Calculated properties

With r²SCAN+rVV10, we obtain for non-crystalline 66.3SnO₂–14.1Ga₂O₃–8.6In₂O₃–11ZnO (mol%) (remark: a learned potential made the glass; this method failed its lab check; its conductivities tend to be low) a thermal conductivity (Allen-Feldman, 600 K) of 0.963 W/m-K.

Calculations on non-crystalline 93SiO₂–7Al₂O₃ (mol%) with r²SCAN+rVV10 (remark: a learned potential made the glass; the cells have voids; this method failed its lab check; its conductivities tend to be low) yield a thermal conductivity (Allen-Feldman, 100 K) of 0.458 W/m-K, a thermal conductivity (Allen-Feldman, 150 K) of 0.641 W/m-K, a thermal conductivity (Allen-Feldman, 200 K) of 0.770 W/m-K, a thermal conductivity (Allen-Feldman, 250 K) of 0.863 W/m-K, a thermal conductivity (Allen-Feldman, 400 K) of 1.03 W/m-K and a thermal conductivity (Allen-Feldman, 500 K) of 1.09 W/m-K.

With r²SCAN+rVV10, we obtain for non-crystalline Ge₅₀As₁₂Te₃₈ (remark: a learned potential made the glass; this method failed its lab check; its conductivities tend to be low) a thermal conductivity (Allen-Feldman, 600 K) of 0.181 W/m-K.

With r²SCAN+rVV10, we obtain for non-crystalline Ge₄₄Si₁₃S₃₀Te₁₃ (remark: a learned potential made the glass; this method failed its lab check; its conductivities tend to be low) a thermal conductivity (Allen-Feldman, 600 K) of 0.226 W/m-K.

Calculations on non-crystalline 40.8Ta₂O₅–42.3GeO₂–16.9ZrO₂ (mol%) with r²SCAN+rVV10 (remark: a learned potential made the glass; this method failed its lab check; its conductivities tend to be low) yield a thermal conductivity (Allen-Feldman, 600 K) of 0.712 W/m-K.

With r²SCAN+rVV10, we obtain for amorphous Ge23In15Te62 (remark: a learned potential made the glass; this method failed its lab check; its conductivities tend to be low) a thermal conductivity (Allen-Feldman, 600 K) of 0.141 W/m-K.

Calculations on non-crystalline 69.3HfO₂–30.7Sc₂O₃ (mol%) with r²SCAN+rVV10 (remark: a learned potential made the glass; this method failed its lab check; its conductivities tend to be low) yield a thermal conductivity (Allen-Feldman, 100 K) of 0.410 W/m-K, a thermal conductivity (Allen-Feldman, 150 K) of 0.591 W/m-K, a thermal conductivity (Allen-Feldman, 200 K) of 0.726 W/m-K, a thermal conductivity (Allen-Feldman, 250 K) of 0.823 W/m-K, a thermal conductivity (Allen-Feldman, 400 K) of 0.973 W/m-K and a thermal conductivity (Allen-Feldman, 500 K) of 1.02 W/m-K.

With r²SCAN+rVV10, we obtain for non-crystalline 10PbO–90TeO₂ (mol%) (remark: a learned potential made the glass; this method failed its lab check; its conductivities tend to be low) a thermal conductivity (Allen-Feldman, 100 K) of 0.280 W/m-K, a thermal conductivity (Allen-Feldman, 150 K) of 0.360 W/m-K, a thermal conductivity (Allen-Feldman, 200 K) of 0.416 W/m-K, a thermal conductivity (Allen-Feldman, 250 K) of 0.456 W/m-K, a thermal conductivity (Allen-Feldman, 400 K) of 0.522 W/m-K and a thermal conductivity (Allen-Feldman, 500 K) of 0.543 W/m-K.

With r²SCAN+rVV10, we obtain for amorphous Ti85Sc10Zr5 oxide (remark: a learned potential made the glass; this method failed its lab check; its conductivities tend to be low) a thermal conductivity (Allen-Feldman, 100 K) of 0.540 W/m-K, a thermal conductivity (Allen-Feldman, 150 K) of 0.804 W/m-K, a thermal conductivity (Allen-Feldman, 200 K) of 0.996 W/m-K, a thermal conductivity (Allen-Feldman, 250 K) of 1.13 W/m-K, a thermal conductivity (Allen-Feldman, 400 K) of 1.35 W/m-K and a thermal conductivity (Allen-Feldman, 500 K) of 1.42 W/m-K.

With r²SCAN+rVV10, we obtain for amorphous Zr73Si27 oxide (remark: a learned potential made the glass; this method failed its lab check; its conductivities tend to be low) a thermal conductivity (Allen-Feldman, 600 K) of 1.08 W/m-K.

With r²SCAN+rVV10, we obtain for amorphous Al61Zr32Nb7 oxide (remark: a learned potential made the glass; this method failed its lab check; its conductivities tend to be low) a thermal conductivity (Allen-Feldman, 600 K) of 1.38 W/m-K.

With r²SCAN+rVV10, we obtain for non-crystalline Hf₀.₇₂Sr₀.₂₈O₁.₀₆₇N₀.₄₃₆ (remark: a learned potential made the glass; this method failed its lab check; its conductivities tend to be low) a thermal conductivity (Allen-Feldman, 600 K) of 0.797 W/m-K.

Calculations on non-crystalline 69.3ZrO₂–30.7La₂O₃ (mol%) with r²SCAN+rVV10 (remark: a learned potential made the glass; this method failed its lab check; its conductivities tend to be low) yield a thermal conductivity (Allen-Feldman, 100 K) of 0.427 W/m-K, a thermal conductivity (Allen-Feldman, 150 K) of 0.578 W/m-K, a thermal conductivity (Allen-Feldman, 200 K) of 0.681 W/m-K, a thermal conductivity (Allen-Feldman, 250 K) of 0.751 W/m-K, a thermal conductivity (Allen-Feldman, 400 K) of 0.854 W/m-K and a thermal conductivity (Allen-Feldman, 500 K) of 0.884 W/m-K.

Calculations on non-crystalline 64.9HfO₂–16.9Y₂O₃–12.2La₂O₃–6.1Al₂O₃ (mol%) with r²SCAN+rVV10 (remark: a learned potential made the glass; this method failed its lab check; its conductivities tend to be low) yield a thermal conductivity (Allen-Feldman, 600 K) of 0.922 W/m-K.

With r²SCAN+rVV10, we obtain for non-crystalline 62Ga₂O₃–38In₂O₃ (mol%) (remark: a learned potential made the glass; this method failed its lab check; its conductivities tend to be low) a thermal conductivity (Allen-Feldman, 100 K) of 0.454 W/m-K, a thermal conductivity (Allen-Feldman, 150 K) of 0.597 W/m-K, a thermal conductivity (Allen-Feldman, 200 K) of 0.694 W/m-K, a thermal conductivity (Allen-Feldman, 250 K) of 0.761 W/m-K, a thermal conductivity (Allen-Feldman, 400 K) of 0.865 W/m-K and a thermal conductivity (Allen-Feldman, 500 K) of 0.897 W/m-K.

Calculations on non-crystalline 41.8Nb₂O₅–25.5TiO₂–18.4BaO–14.2SiO₂ (mol%) with r²SCAN+rVV10 (remark: a learned potential made the glass; this method failed its lab check; its conductivities tend to be low) yield a thermal conductivity (Allen-Feldman, 600 K) of 0.865 W/m-K.

With r²SCAN+rVV10, we obtain for non-crystalline Sb₆₀S₄₀ (remark: a learned potential made the glass; this method failed its lab check; its conductivities tend to be low) a thermal conductivity (Allen-Feldman, 100 K) of 0.153 W/m-K, a thermal conductivity (Allen-Feldman, 150 K) of 0.165 W/m-K, a thermal conductivity (Allen-Feldman, 200 K) of 0.171 W/m-K, a thermal conductivity (Allen-Feldman, 250 K) of 0.174 W/m-K, a thermal conductivity (Allen-Feldman, 400 K) of 0.178 W/m-K and a thermal conductivity (Allen-Feldman, 500 K) of 0.179 W/m-K.

Calculations on amorphous P15Ge5Te45Se35 with r²SCAN+rVV10 (remark: a learned potential made the glass; this method failed its lab check; its conductivities tend to be low) yield a thermal conductivity (Allen-Feldman, 600 K) of 0.136 W/m-K.

With r²SCAN+rVV10, we obtain for amorphous Zn56Ge30Sn14 oxide (remark: a learned potential made the glass; this method failed its lab check; its conductivities tend to be low) a thermal conductivity (Allen-Feldman, 100 K) of 0.444 W/m-K, a thermal conductivity (Allen-Feldman, 150 K) of 0.571 W/m-K, a thermal conductivity (Allen-Feldman, 200 K) of 0.652 W/m-K, a thermal conductivity (Allen-Feldman, 250 K) of 0.707 W/m-K, a thermal conductivity (Allen-Feldman, 400 K) of 0.793 W/m-K and a thermal conductivity (Allen-Feldman, 500 K) of 0.819 W/m-K.

With r²SCAN+rVV10, we obtain for non-crystalline 38.8In₂O₃–45SnO₂–16.3Al₂O₃ (mol%) (remark: a learned potential made the glass; this method failed its lab check; its conductivities tend to be low) a thermal conductivity (Allen-Feldman, 600 K) of 0.916 W/m-K.

Calculations on non-crystalline 48.1In₂O₃–26.7WO₃–16.3GeO₂–8.9SiO₂ (mol%) with r²SCAN+rVV10 (remark: a learned potential made the glass; this method failed its lab check; its conductivities tend to be low) yield a thermal conductivity (Allen-Feldman, 600 K) of 0.698 W/m-K.

With r²SCAN+rVV10, we obtain for amorphous In66Sn23Al11 oxide (remark: a learned potential made the glass; this method failed its lab check; its conductivities tend to be low) a thermal conductivity (Allen-Feldman, 600 K) of 0.878 W/m-K.

Calculations on non-crystalline Ge₂₈Se₅₅Te₁₇ with r²SCAN+rVV10 (remark: a learned potential made the glass; this method failed its lab check; its conductivities tend to be low) yield a thermal conductivity (Allen-Feldman, 100 K) of 0.125 W/m-K, a thermal conductivity (Allen-Feldman, 150 K) of 0.132 W/m-K, a thermal conductivity (Allen-Feldman, 200 K) of 0.136 W/m-K, a thermal conductivity (Allen-Feldman, 250 K) of 0.138 W/m-K, a thermal conductivity (Allen-Feldman, 400 K) of 0.140 W/m-K and a thermal conductivity (Allen-Feldman, 500 K) of 0.140 W/m-K.

Calculations on non-crystalline 94Ta₂O₅–6Ga₂O₃ (mol%) with r²SCAN+rVV10 (remark: a learned potential made the glass; this method failed its lab check; its conductivities tend to be low) yield a thermal conductivity (Allen-Feldman, 100 K) of 0.352 W/m-K, a thermal conductivity (Allen-Feldman, 150 K) of 0.467 W/m-K, a thermal conductivity (Allen-Feldman, 200 K) of 0.548 W/m-K, a thermal conductivity (Allen-Feldman, 250 K) of 0.607 W/m-K, a thermal conductivity (Allen-Feldman, 400 K) of 0.709 W/m-K and a thermal conductivity (Allen-Feldman, 500 K) of 0.744 W/m-K.

Calculations on non-crystalline As₂₆Ge₂₆Ga₁₇Se₃₁ with r²SCAN+rVV10 (remark: a learned potential made the glass; this method failed its lab check; its conductivities tend to be low) yield a thermal conductivity (Allen-Feldman, 600 K) of 0.235 W/m-K.

Calculations on non-crystalline 52.6PbO–42.1BaO–5.3Bi₂O₃ (mol%) with r²SCAN+rVV10 (remark: a learned potential made the glass; this method failed its lab check; its conductivities tend to be low) yield a thermal conductivity (Allen-Feldman, 600 K) of 0.364 W/m-K.

With r²SCAN+rVV10, we obtain for non-crystalline Sb₄₀S₃₂Se₂₈ (remark: a learned potential made the glass; this method failed its lab check; its conductivities tend to be low) a thermal conductivity (Allen-Feldman, 600 K) of 0.184 W/m-K.

With r²SCAN+rVV10, we obtain for non-crystalline Al₀.₇Hf₀.₁₈Si₀.₁₂O₀.₆₆N₀.₆₆ (remark: a learned potential made the glass; this method failed its lab check; its conductivities tend to be low) a thermal conductivity (Allen-Feldman, 100 K) of 0.401 W/m-K, a thermal conductivity (Allen-Feldman, 150 K) of 0.649 W/m-K, a thermal conductivity (Allen-Feldman, 200 K) of 0.849 W/m-K, a thermal conductivity (Allen-Feldman, 250 K) of 1.00 W/m-K, a thermal conductivity (Allen-Feldman, 400 K) of 1.26 W/m-K and a thermal conductivity (Allen-Feldman, 500 K) of 1.34 W/m-K.

With r²SCAN+rVV10, we obtain for non-crystalline 83.7SnO₂–16.3In₂O₃ (mol%) (remark: a learned potential made the glass; this method failed its lab check; its conductivities tend to be low) a thermal conductivity (Allen-Feldman, 100 K) of 0.438 W/m-K, a thermal conductivity (Allen-Feldman, 150 K) of 0.585 W/m-K, a thermal conductivity (Allen-Feldman, 200 K) of 0.689 W/m-K, a thermal conductivity (Allen-Feldman, 250 K) of 0.762 W/m-K, a thermal conductivity (Allen-Feldman, 400 K) of 0.876 W/m-K and a thermal conductivity (Allen-Feldman, 500 K) of 0.911 W/m-K.

Calculations on non-crystalline 70.1TiO₂–16.9Nb₂O₅–13Bi₂O₃ (mol%) with r²SCAN+rVV10 (remark: a learned potential made the glass; this method failed its lab check; its conductivities tend to be low) yield a thermal conductivity (Allen-Feldman, 100 K) of 0.397 W/m-K, a thermal conductivity (Allen-Feldman, 150 K) of 0.573 W/m-K, a thermal conductivity (Allen-Feldman, 200 K) of 0.702 W/m-K, a thermal conductivity (Allen-Feldman, 250 K) of 0.796 W/m-K, a thermal conductivity (Allen-Feldman, 400 K) of 0.951 W/m-K and a thermal conductivity (Allen-Feldman, 500 K) of 1.00 W/m-K.

With r²SCAN+rVV10, we obtain for non-crystalline 72.2SiO₂–27.8Na₂O (mol%) (remark: a learned potential made the glass; this method failed its lab check; its conductivities tend to be low) a thermal conductivity (Allen-Feldman, 100 K) of 0.447 W/m-K, a thermal conductivity (Allen-Feldman, 150 K) of 0.592 W/m-K, a thermal conductivity (Allen-Feldman, 200 K) of 0.686 W/m-K, a thermal conductivity (Allen-Feldman, 250 K) of 0.752 W/m-K, a thermal conductivity (Allen-Feldman, 400 K) of 0.866 W/m-K and a thermal conductivity (Allen-Feldman, 500 K) of 0.907 W/m-K.

With r²SCAN+rVV10, we obtain for non-crystalline Si₃₅Ge₂₉Se₃₆ (remark: a learned potential made the glass; this method failed its lab check; its conductivities tend to be low) a thermal conductivity (Allen-Feldman, 600 K) of 0.249 W/m-K.